Y2TaNbO8 (C2), +2.25% biaxial strain in the (010) plane, other dimensions held
functional: GGA-PBE
average of the two in-plane principal stresses (tension taken as positive): 7.580 GPa